Computed values

DFT (PBEsol) predicts that Cl randomly substituted for W in wolfram (W) (Im-3m) (6.0 per 100 lattice sites) (remark: many defects may have changed form on relaxing) has a d_min(Cl–Cl) of 2.53 Å, a d_min(Cl–W) of 2.30 Å and a d_min(W–W) of 2.59 Å. rev-vdW-DF2//r²SCAN+rVV10 gives the reaction O-Ni(C5H5)* + H2O + H2O → O-Ni(OH)* + CpH + H2O (co-reactant's ligand exchange; following O-H* + NiCp2 → O-Ni(C5H5)* + CpH; the grafted Ni is bonded to one O of the surface) on OH-terminated α-cristobalite SiO₂(101), 4.9 single SiOH/nm² (1.63 nm² cell) (remark: r2SCAN+rVV10 missed its lab check on barriers; a higher saddle may lie on the way; a spin crossing wasn't calculated; the path was followed in a higher electronic state) an Ea (relative to the adsorbed state) of 1.30 eV, an ETS − E(separated reactants) of -0.18 eV, a reverse activation energy from the adsorbed products of 0.64 eV and an overall reaction barrier, maximum energy rise from any state to a subsequent state, including product desorption of 2.49 eV. r²SCAN+rVV10 gives one P atom on free-standing pristine monolayer 1H-WS2 (where it lands) a distance d from the membrane midplane of 3.56 Å, a Bader effective charge of P of 0.30 e, a m_P within the PAW augmentation sphere of 0.36 μ_B, a nearest-neighbor distance from guest P to sheet S of 2.02 Å, a greatest distance by which a membrane atom is displaced of 0.04 Å and a total magnetic moment of 1 μ_B. DD-PBE0 on HSE06 geometries predicts that a Co substitutional on Hf (Co_{Hf}) in hafnon (hafnium(IV) silicate) (charge 0, spin 5/2, about Cs symmetry, nucleus: Hf with 8 O at 2.08 to 2.28 Å, 3.84 Å from the atom with the most spin) (remark: hardly checked against measurements for such a metal; the isotropic part lacks core polarization) has an isotropic hyperfine coupling constant of ¹⁷⁷Hf of -3.49 MHz and a ¹⁷⁷Hf anisotropic hyperfine parameter b (A∥ = a + 2b) of -0.08 MHz. optB88-vdW//rev-vdW-DF2 gives the reaction (CH3)2NNH2* → N(CH3)2* + NH2* on Ru(0001) precovered with 5.9 Cl per nm² (1.02 nm² cell) (remark: the same calculation in rev-vdW-DF2 missed its lab check on clean surfaces' barriers; any barrier to entering the layer is left out) a TS energy vs. gas-phase reactant of -0.97 eV. r²SCAN+rVV10 gives an isolated Mn adatom on clean Ta-terminated θ-TaN(0001) (unreacted with the surface) (remark: this method missed its lab check; the program warned about an electronic state; the slab's magnetism may be an artefact) a binding energy relative to the free atom (positive = bound) of 3.61 eV. HSE06 on r²SCAN geometries gives a Ga atom (bonded to 4 O and 1 H; to 4 O without the defect; 1.97 Å from the defect) at interstitial H (charge -1; as H on metal; nearest metals Zn at 1.9 Å, Ga at 2.0 Å, In at 2.1 Å, In at 3.1 Å and In at 3.1 Å) in amorphous In-Ga-Zn-O (In:Ga:Zn = 10:1:1) (remark: such values missed their lab check; a learned potential made the glass; usually not the lowest form at this charge) a ⁷¹Ga C_Q of -10.0 MHz. ωB97X-D3(BJ) predicts that the gas-phase abstraction Ru(C2H5)Cp(CO)2 + Cl → Ru(CH3CH)Cp(CO)2 + HCl has a Hirshfeld partial charge on the Ru atom of the first product of 0.33 e, a length of the new chlorine–hydrogen bond in the second reaction product of 1.28 Å, a Mayer bond order between the newly bonded Cl and H atoms in the second product of 0.99 and a net charge on Cl in the second product from Hirshfeld population analysis of -0.13 e. a collision-limit estimate on r²SCAN-D4//PBE0-D3(BJ) gives the gas-phase reaction Pt(C5Me5)Me3 → PtMe3 + C5Me5 (remark: not checked against measurements) an upper limit of log10 k∞ (k∞ in s⁻¹) at 200 °C of -9.9, an upper limit of log10 k∞ (k∞ in s⁻¹) at 300 °C of -4.5 and an upper limit of log10 k∞ (k∞ in s⁻¹) at 400 °C of -0.8. one-shot HSE06 on r²SCAN+rVV10 orbitals and geometries predicts that a free-standing (101)-cut membrane of rutile-structured GeO₂ (P42/mnm) comprising 6 cationic layers (2×1 cell, with 2 × (O replaced by NH) on each face per 46 Å² cell) (remark: not checked against measurements) has an E_surf (mean of both faces, relative to the crystal and free NH3 and H2O at 0 K) of 1.31 J/m², an energy referenced to the bulk rutile-type (P42/mnm) phase and free NH₃ and H₂O molecules at 0 K of 316.3 meV per cation and a surface functionalization energy per O replaced by NH (from the bare film, reactant NH₃, byproduct H₂O, negative if downhill) of -0.418 eV. rev-vdW-DF2 predicts that AlH2(EtCp) adsorbed on Al-terminated Ni2Al3(10-11) (remark: an adsorbate's ring lies on the surface, and has nearly left its metal) has a shortest Al(adsorbate)–Al(surface) bond length of 2.58 Å, a d_min(Al–Ni), adsorbate Al to surface Ni of 2.70 Å, a d_min(C–Al), adsorbate C to surface Al of 2.01 Å, a d_min(H–Al), adsorbate H to surface Al of 1.78 Å, a maximum C–C bond distance in the adsorbate of 1.56 Å and a d_Al–C of the adsorbed species of 1.97 Å. B2GP-PLYP-D3(BJ)//ωB97X-D3(BJ) gives gaseous Ru(CO)2(tBu-dad) (name: dicarbonyl(1,4-di-tert-butyl-1,4-diazabutadiene)ruthenium) (remark: the singlet is spin-contaminated, so the true gap is probably about twice this; a ground state's spin is unsure) a singlet energy relative to the triplet (without ZPE) of 0.04 eV. HSE06-D3(BJ)//r²SCAN+rVV10 predicts that the reaction H(g) + F* → HF(g) (abstraction by a radical) at a surface Ge atom on F-covered Ge(111) (1.25 nm² cell) (remark: r2SCAN+rVV10 missed its lab check on barriers) has an Ea (relative to the adsorbed state) of 0.43 eV, an ETS − E(separated reactants) of 0.41 eV, a reverse activation energy from the adsorbed products of 2.20 eV and an overall reaction barrier, maximum energy rise from any state to a subsequent state, including product desorption of 0.43 eV. r²SCAN + one-dimensional multiphonon theory with HSE06 coupling predicts that the Ge-vacancy pair (Ge_{Al}–V_{O}) in sapphire (aluminium oxide) (net spin 1 μB at charge +2 and 0 μB at charge +1) (remark: one charge is never the lowest (negative U); depends on where the coupling is taken; such values missed their lab check badly, and real capture can be far faster) has a direct nonradiative multiphonon hole capture cross section at T = 300 K, initial charge state +1 of 1.2e-18 cm². DD-r²SCAN gives a Fe substitutional on Zn (Fe_{Zn}) in zinc monoxide (ZnO) (net spin 5 μB at charge +1 and 4 μB at charge 0) (remark: such barriers missed their lab check, and real ones can be far lower) a classical barrier for electron capture at charge state +1 (configuration-coordinate diagram) of 0.12 eV and a classical barrier for hole capture at charge state 0 (configuration-coordinate diagram) of 1.09 eV. RPBE//rev-vdW-DF2 predicts that SiH₃Cl adsorbed on Si-terminated tetragonal MoSi₂(112) precovered with 4.0 PF₃ per nm² (1.24 nm² cell) (remark: the same calculation in rev-vdW-DF2 missed its lab check on clean surfaces; an adsorbed state may be short-lived; the layer has a lower arrangement that the search missed; the search may have missed a lower arrangement of the layer) has an E_ads (negative if bound) of 0.27 eV and a shift in adsorption energy vs. the clean surface (positive if weaker) of 0.13 eV. ωB97M-V/SMD//B3LYP-D4 with no outer waters gives the aqueous conversion of [Fe(C3H2O4)3]³⁻ (octahedral, sextet, ligand bound by 6 carboxyl O) to [Fe(C3H2O4)3(H2O)]³⁻ (octahedral, sextet, ligand bound by 5 carboxyl O) (balanced by liquid water; ligand, in any protonation state: malonate) (remark: not checked against measurements) a ΔG°(25 °C) of 33.4 kJ/mol. r²SCAN on HSE06 geometries gives the Zn-Li pair (Zn_{Ga}–Liᵢ) in monoclinic gallia (charge +2, spin 1, on the Ga site with 4 O at a mean 1.84 Å, about Cs symmetry, nucleus: O with 1 Li at 1.89 Å and 2 Ga at 1.89 to 2.02 Å, with the most spin, mean of 2 alike) (remark: in a test radical the isotropic part was over 25% off the all-electron value) an isotropic part of the ¹⁷O hyperfine tensor of -54.1 MHz and a ¹⁷O anisotropic hfi parameter (A∥ − a)/2 of -54.2 MHz. r2SCAN meta-GGA predicts that one impact of a neutral 25 eV Ar atom on Si(100)-(2×1), with one Cl on each dimer atom (incident along the normal, aimed at a point 0.1 Å from the highest Si atom, on a line that passes 0.75 Å from Cl 1.9 Å above the top and 0.10 Å from Si at the top, slab at 0 K) (remark: not checked against measurements; a longer run might end differently; one trajectory, not a mean; too near zero to tell its sign) has a permanent energy change of the relaxed substrate and any sputtered or scattered species at rest, referenced to the unbombarded substrate and free projectile of 0.02 eV. r2SCAN meta-GGA predicts that an O atom (bonded to 3 Ga; 3.35 Å from the defect) at an O vacancy (charge 0; the missing O was bonded to 2 Ga and 1 Zn; nearest metals Ga at 1.6 Å, Ga at 1.7 Å, Zn at 2.6 Å, Ga at 3.0 Å and Ga at 3.3 Å) in amorphous gallium-zinc oxide (5:1 Ga:Zn) (remark: such values missed their lab check; a learned potential made the glass) has an oxygen-17 quadrupolar coupling C_Q of 4.99 MHz and an electric field gradient asymmetry parameter of 0.87. RPBE on rescaled r²SCAN geometries predicts that a substrate-free layer, 1.13 nm thick, parallel to the (101) plane of ditungsten nitride (W₂N) (I4₁/amd) (18 atomic layers, both faces W-terminated and cut 0.94 Å above the next N/W layer) (remark: functionals differ widely on its moments) has a highest atom-resolved magnetic moment of 0.25 μ_B, a minimum local magnetic moment (negative if antiparallel to the largest) of -0.02 μ_B and a net total of the atom-resolved magnetic moments (18-atom cell) of 0.54 μ_B. binary-encounter-Bethe (BEB) theory on G0W0 levels//ωB97X-D3(BJ) gives gaseous AlO2 (name: aluminium dioxide) (remark: not checked against measurements) a Maxwell-averaged electron ionisation rate coefficient ⟨σv⟩ at Te = 2 eV of 1.6e-16 m³/s, a Maxwell-averaged electron ionisation rate coefficient ⟨σv⟩ at Te = 3 eV of 1.3e-15 m³/s, a Maxwell-averaged electron ionisation rate coefficient ⟨σv⟩ at Te = 5 eV of 8.5e-15 m³/s and a Maxwell-averaged electron ionisation rate coefficient ⟨σv⟩ at Te = 10 eV of 4.3e-14 m³/s. HSE06-D3(BJ)//r²SCAN+rVV10 with a ωB97M-V cluster correction predicts that the reaction N-H* + N-Ti(OiPr)3* → (N)2Ti(OiPr)2* + iPrOH (later ligand exchange; following N-H* + Ti(OiPr)4 → N-Ti(OiPr)3* + iPrOH; the grafted Ti is bonded to one NH of the surface) on (0001) face of β-Si₃N₄ bearing 6.0 NH₂ and 6.0 NH per 100 Å² (1.50 nm² cell) (remark: not checked against measurements; may be largely strain) has an energy of reaction including desorption of the gaseous product of 1.50 eV, a surface reaction energy before desorption of the gaseous product of 0.91 eV and an energy of desorption of the volatile reaction product of 0.59 eV. optB88-vdW//rev-vdW-DF2 gives the N₂H₄ adsorbate on Mo(110) precovered with ethylcyclopentadienyl at an areal density of 2.3 nm⁻² (1.75 nm² cell) (remark: the same calculation in rev-vdW-DF2 missed its lab check on clean surfaces; the clean surface's cell may differ in width) a shift in adsorption energy vs. the clean surface (positive if weaker) of 0.76 eV.